Simulation summary

We ran r²SCAN on Ga3MgCa (space group I-4m2) and found that its electrons per atom (filled shells, Ga 4s) is 1.2, its band centre from the Fermi level (filled shells, Ga 4s) is -6.86 eV, its electrons per atom (filled shells, Ga 4p) is 2.7 and its band centre from the Fermi level (filled shells, Ga 4p) is -2.95 eV.

When C13H17N3O4 (space group P-1) is calculated with r2SCAN+rVV10, the electrons per atom (filled shells, C 2p) is 2.7, the band centre from the valence band top (filled shells, C 2p) is -5.60 eV, the electrons per atom (filled shells, H 1s) is 0.7, the band centre from the valence band top (filled shells, H 1s) is -5.93 eV, the electrons per atom (filled shells, O 2p) is 4.5 and the band centre from the valence band top (filled shells, O 2p) is -3.72 eV.

When SnAg2SrSe2S2 (space group C2) is calculated with r2SCAN+rVV10, the electrons per atom (filled shells, Ag 4d) is 9.8, the band centre from the valence band top (filled shells, Ag 4d) is -4.44 eV, the electrons per atom (filled shells, Sn 5s) is 1.2, the band centre from the valence band top (filled shells, Sn 5s) is -9.67 eV, the electrons per atom (filled shells, Sn 5p) is 2.0 and the electrons per atom (filled shells, Se 4p) is 4.8.

We ran r2SCAN+U on BaCaWF7 (space group P21/c) and found that its electrons per atom (filled shells, Ba 5p) is 6.0, its band centre from the valence band top (filled shells, Ba 5p) is -11.72 eV, its electrons per atom (filled shells, W 5d) is 3.8, its band centre from the valence band top (filled shells, W 5d) is -2.46 eV, its electrons per atom (filled shells, F 2p) is 5.7 and its band centre from the valence band top (filled shells, F 2p) is -4.83 eV.

We ran r²SCAN on Au2ZnAl (space group P4mm) and found that its electrons per atom (filled shells, Au 5d) is 9.7, its band centre from the Fermi level (filled shells, Au 5d) is -5.22 eV, its electrons per atom (filled shells, Zn 3d) is 10, its band centre from the Fermi level (filled shells, Zn 3d) is -7.59 eV, its electrons per atom (filled shells, Al 3p) is 2.5 and its band centre from the Fermi level (filled shells, Al 3p) is -4.36 eV.

We ran r²SCAN on Sn3InAu4Ba2 (space group P-4m2) and found that its electrons per atom (filled shells, Ba 5p) is 6.0, its band centre from the Fermi level (filled shells, Ba 5p) is -13.68 eV, its electrons per atom (filled shells, Au 5d) is 9.7, its band centre from the Fermi level (filled shells, Au 5d) is -4.79 eV, its electrons per atom (filled shells, In 5s) is 1.4 and its band centre from the Fermi level (filled shells, In 5s) is -5.32 eV.

We ran r²SCAN on ScBiBa2O5 (space group Cmc2_1) and found that its electrons per atom (filled shells, Ba 5p) is 5.9, its band centre from the valence band top (filled shells, Ba 5p) is -11.16 eV, its electrons per atom (filled shells, Bi 6s) is 1.7, its band centre from the valence band top (filled shells, Bi 6s) is -8.61 eV, its electrons per atom (filled shells, Bi 6p) is 1.5 and its band centre from the valence band top (filled shells, Bi 6p) is -3.55 eV.

We ran r2SCAN+rVV10 on BiSeCl (space group Pnma) and found that its electrons per atom (filled shells, Bi 6s) is 2.0, its band centre from the valence band top (filled shells, Bi 6s) is -9.55 eV, its electrons per atom (filled shells, Bi 6p) is 2.2, its electrons per atom (filled shells, Se 4p) is 4.5, its band centre from the valence band top (filled shells, Se 4p) is -1.49 eV and its electrons per atom (filled shells, Cl 3p) is 5.5.

When CoTeSe2 (space group P2_1/m) is calculated with r2SCAN+rVV10, the electrons per atom (filled shells, Se 4p) is 4.4 and the band centre from the Fermi level (filled shells, Se 4p) is -3.49 eV.

We ran r²SCAN on Ir3CoLa2Ge4 (space group P-4m2) and found that its electrons per atom (filled shells, Ir 5d) is 8.1, its band centre from the Fermi level (filled shells, Ir 5d) is -2.90 eV, its electrons per atom (filled shells, Ge 4s) is 1.4, its band centre from the Fermi level (filled shells, Ge 4s) is -9.26 eV, its electrons per atom (filled shells, Ge 4p) is 2.8 and its band centre from the Fermi level (filled shells, Ge 4p) is -3.71 eV.

We ran r²SCAN on Sc4P3Se (space group Cmmm) and found that its electrons per atom (filled shells, Sc 3d) is 1.8, its band centre from the Fermi level (filled shells, Sc 3d) is -3.30 eV, its electrons per atom (filled shells, P 3p) is 4.1, its band centre from the Fermi level (filled shells, P 3p) is -3.23 eV, its electrons per atom (filled shells, Se 4p) is 4.7 and its band centre from the Fermi level (filled shells, Se 4p) is -4.70 eV.

We ran r²SCAN on Li8Be5(BO3)6 (space group P-1) and found that its electrons per atom (filled shells, B 2p) is 1.1, its band centre from the valence band top (filled shells, B 2p) is -4.41 eV, its electrons per atom (filled shells, O 2p) is 5.1 and its band centre from the valence band top (filled shells, O 2p) is -2.72 eV.

When ZnNi3YB (space group P6/mmm) is calculated with r²SCAN, the electrons per atom (filled shells, Y 4d) is 2.3, the band centre from the Fermi level (filled shells, Y 4d) is -2.94 eV, the electrons per atom (filled shells, Ni 3d) is 8.8, the band centre from the Fermi level (filled shells, Ni 3d) is -2.46 eV, the electrons per atom (filled shells, Zn 3d) is 9.9 and the band centre from the Fermi level (filled shells, Zn 3d) is -7.54 eV.

When FeMnLa2O6 (space group C2/m) is calculated with r2SCAN+U, the electrons per atom (filled shells, Fe 3d) is 5.6, the band centre from the valence band top (filled shells, Fe 3d) is -6.66 eV, the electrons per atom (filled shells, O 2p) is 5.0 and the band centre from the valence band top (filled shells, O 2p) is -3.60 eV.

When WLa2N4 (space group Fddd) is calculated with r²SCAN, the electrons per atom (filled shells, La 5d) is 1.4, the band centre from the valence band top (filled shells, La 5d) is -2.26 eV, the electrons per atom (filled shells, La 4f) is 0.2, the band centre from the valence band top (filled shells, La 4f) is -1.34 eV, the electrons per atom (filled shells, W 5d) is 3.6 and the band centre from the valence band top (filled shells, W 5d) is -3.25 eV.

We ran r2SCAN+rVV10 on HfGaRbBr6 (space group P-31c) and found that its electrons per atom (filled shells, Br 4p) is 5.4 and its band centre from the valence band top (filled shells, Br 4p) is -2.23 eV.

We ran r2SCAN+rVV10 on RbPu3I8 (space group R-3m) and found that its electrons per atom (filled shells, Rb 4p) is 6.0, its band centre from the Fermi level (filled shells, Rb 4p) is -12.04 eV, its electrons per atom (filled shells, Pu 6d) is 1.6, its electrons per atom (filled shells, Pu 5f) is 5.7, its band centre from the Fermi level (filled shells, Pu 5f) is -0.70 eV and its electrons per atom (filled shells, I 5p) is 5.3.

We ran r2SCAN+rVV10 on NiH4I2O10·6H2O (space group P21/c) and found that its electrons per atom (filled shells, O 2p) is 4.9 and its band centre from the valence band top (filled shells, O 2p) is -4.15 eV.

We ran r2SCAN+rVV10 on VSr2S4 (space group Pnn2) and found that its electrons per atom (filled shells, V 3d) is 3.7, its band centre from the valence band top (filled shells, V 3d) is -2.90 eV, its electrons per atom (filled shells, S 3p) is 5.0 and its band centre from the valence band top (filled shells, S 3p) is -3.04 eV.

We ran r²SCAN on Fe7Zr4Ge6 (space group Im-3m) and found that its electrons per atom (filled shells, Ge 4p) is 3.1 and its band centre from the Fermi level (filled shells, Ge 4p) is -3.54 eV.

When PuUO4 (space group R-3m) is calculated with r2SCAN+U, the electrons per atom (filled shells, U 6d) is 1.5, the band centre from the valence band top (filled shells, U 6d) is -5.58 eV, the electrons per atom (filled shells, U 5f) is 2.5, the band centre from the valence band top (filled shells, U 5f) is -2.75 eV, the electrons per atom (filled shells, Pu 6d) is 1.1 and the band centre from the valence band top (filled shells, Pu 6d) is -5.14 eV.

We ran r2SCAN+rVV10 on NbFeRbTe3 (space group P2_1/m) and found that its electrons per atom (filled shells, Rb 4p) is 6.0, its band centre from the Fermi level (filled shells, Rb 4p) is -12.36 eV, its electrons per atom (filled shells, Fe 3d) is 6.7, its band centre from the Fermi level (filled shells, Fe 3d) is -3.02 eV, its electrons per atom (filled shells, Nb 4d) is 4.3 and its band centre from the Fermi level (filled shells, Nb 4d) is -2.73 eV.

We ran r²SCAN on IrGe4 (space group Ccce) and found that its electrons per atom (filled shells, Ir 5d) is 8.0, its band centre from the Fermi level (filled shells, Ir 5d) is -3.27 eV, its electrons per atom (filled shells, Ge 4s) is 1.5, its band centre from the Fermi level (filled shells, Ge 4s) is -8.17 eV, its electrons per atom (filled shells, Ge 4p) is 2.5 and its band centre from the Fermi level (filled shells, Ge 4p) is -3.82 eV.

When GaCuRh2Y4 (space group P4/mmm) is calculated with r²SCAN, the electrons per atom (filled shells, Y 4d) is 2.1, the band centre from the Fermi level (filled shells, Y 4d) is -2.22 eV, the electrons per atom (filled shells, Rh 4d) is 8.4, the band centre from the Fermi level (filled shells, Rh 4d) is -2.35 eV, the electrons per atom (filled shells, Cu 3d) is 9.7 and the band centre from the Fermi level (filled shells, Cu 3d) is -3.19 eV.

We ran r2SCAN+rVV10 on Sc2AcTl3Te6 (space group C2/m) and found that its electrons per atom (filled shells, Ac 5f) is 0.5, its band centre from the valence band top (filled shells, Ac 5f) is -3.63 eV, its electrons per atom (filled shells, Te 5s) is 1.7, its band centre from the valence band top (filled shells, Te 5s) is -11.21 eV, its electrons per atom (filled shells, Te 5p) is 4.5 and its band centre from the valence band top (filled shells, Te 5p) is -2.72 eV.

We ran r2SCAN+rVV10 on Tb6CoTe2 (space group Pmc21) and found that its electrons per atom (filled shells, Tb 5d) is 2.3, its band centre from the Fermi level (filled shells, Tb 5d) is -1.68 eV, its electrons per atom (filled shells, Co 3d) is 7.9, its band centre from the Fermi level (filled shells, Co 3d) is -1.76 eV, its electrons per atom (filled shells, Te 5s) is 1.6 and its band centre from the Fermi level (filled shells, Te 5s) is -12.52 eV.

When behoite (BeO2H2) is calculated with r²SCAN, the electrons per atom (filled shells, O 2p) is 5.0, the band centre from the valence band top (filled shells, O 2p) is -2.60 eV, the electrons per atom (filled shells, H 1s) is 0.4 and the band centre from the valence band top (filled shells, H 1s) is -5.22 eV.

When YSn5 (space group Pmmn) is calculated with r²SCAN, the electrons per atom (filled shells, Y 4d) is 2.3, the band centre from the Fermi level (filled shells, Y 4d) is -2.28 eV, the electrons per atom (filled shells, Sn 5s) is 1.5, the band centre from the Fermi level (filled shells, Sn 5s) is -6.82 eV, the electrons per atom (filled shells, Sn 5p) is 2.4 and the band centre from the Fermi level (filled shells, Sn 5p) is -3.10 eV.

We ran r2SCAN+rVV10 on C30H48O2 (space group P-1) and found that its electrons per atom (filled shells, C 2p) is 3.0, its band centre from the valence band top (filled shells, C 2p) is -4.97 eV, its electrons per atom (filled shells, H 1s) is 0.7, its band centre from the valence band top (filled shells, H 1s) is -5.27 eV, its electrons per atom (filled shells, O 2p) is 4.3 and its band centre from the valence band top (filled shells, O 2p) is -5.06 eV.

When GaAuMgSc (space group F-43m) is calculated with r²SCAN, the electrons per atom (filled shells, Ga 4p) is 3.0 and the band centre from the Fermi level (filled shells, Ga 4p) is -2.78 eV.

We ran r²SCAN on Zn6Pt5Ir (space group P2/m) and found that its electrons per atom (filled shells, Ir 5d) is 8.5, its band centre from the Fermi level (filled shells, Ir 5d) is -2.24 eV, its electrons per atom (filled shells, Pt 5d) is 9.3, its band centre from the Fermi level (filled shells, Pt 5d) is -3.31 eV, its electrons per atom (filled shells, Zn 3d) is 10 and its band centre from the Fermi level (filled shells, Zn 3d) is -7.26 eV.

When CuPt3Fe (space group C2/c) is calculated with r²SCAN, the electrons per atom (filled shells, Fe 3d) is 6.4, the band centre from the Fermi level (filled shells, Fe 3d) is -3.82 eV, the electrons per atom (filled shells, Pt 5d) is 9.1, the band centre from the Fermi level (filled shells, Pt 5d) is -3.47 eV, the electrons per atom (filled shells, Cu 3d) is 9.7 and the band centre from the Fermi level (filled shells, Cu 3d) is -2.59 eV.